DFT results

| formula | space group | system | functional | remark | result |
|---|---|---|---|---|---|
| Ta(NMe2)5 adsorbed on bare Si(100), with buckled dimers (p(2×2)) | - | coverage 0.85 per nm², intact | r2SCAN+rVV10 | partly dissociated, with a bond stretched by over 18%; at best metastable, as a reacted form is lower in r2SCAN+rVV10 | deformation energy of the surface 0.92 eV; deformation energy of the adsorbate 2.41 eV; interaction energy of the deformed adsorbate and surface -5.50 eV; nonlocal dispersion term of the adsorption energy -0.96 eV |
| gas-phase negative ion formation via e⁻ + AsHBr2 → AsBr2⁻ + H | - | - | r2SCAN-D4//ωB97X-D3(BJ) | not checked against measurements; a ground state's spin is unsure | thermochemical threshold energy at 0 K 0.91 eV |
| isolated neutral Mg–Mg atom pair | - | energy: CM frame, scattering: classical, potential: repulsive part, state: lowest found | scalar-relativistic PBE0 | not checked against measurements | momentum-transfer cross section (at 100 eV) 2.39 Å²; momentum-transfer cross section (at 300 eV) 1.33 Å²; momentum-transfer cross section (at 1000 eV) 0.533 Å²; momentum-transfer cross section (at 3000 eV) 0.212 Å² |
| 4H-SiC | P63mc | B on C's site next to F on C's site, 4H polytype, charge +1, spin 1/2, on the quasi-cubic site of C and the quasi-cubic site of C, about C1 symmetry, nucleus: Si with 3 C at 1.84 to 1.86 Å, with the most spin | HSE | this charge is never the stable one | net spin on the atom (in its Voronoi cell) 0.328 electrons; net s spin on the atom (in its PAW sphere) 0.021 electrons; net p spin on the atom (in its PAW sphere) 0.133 electrons; net d spin on the atom (in its PAW sphere) 0.003 electrons |